First-principles data

Compound & Symmetry & Case & Method & Remark & Result \\
\hline
NbVSi₃C₅ & P3m1 & - & vdW-DF-C09 & - & density of states within about 0.2 eV of the Fermi energy 0.349 states/eV per atom \\
La₆In₂N & Fm-3m & - & PBEsol & - & ΔH_f -0.61 eV atom⁻¹ \\
CuAu₆Al & P4/mmm & - & r²SCAN & - & density of states within about 0.4 eV of the Fermi energy 0.312 states/eV per atom \\
InGa₆N₇ & R3m & - & PET-OMAD-S+D3(BJ) (machine-learned potential) & without LO-TO splitting & highest-frequency Γ mode without LO–TO splitting 727 cm^-1 \\
CoFeBi₂O₈ & Cmmm & at 1.5 GPa & HSE06 & - & largest local magnetic moment (spin contribution) 2.484 μ_B \\
VTa5C6 & C2/m & - & PBEsol & - & ΔH_f -0.62 eV atom⁻¹ \\
MnCo₇ & Fm-3m & - & LDA & - & calculated band gap E_g 0.00 eV \\
Fe3Co4Sn2 & P-3m1 & - & EV93 & - & density of states within about 0.2 eV of the Fermi energy 0.583 states/eV per atom; degree of spin polarisation around E_F -38.54 %; largest local magnetic moment (spin contribution) 2.935 μ_B \\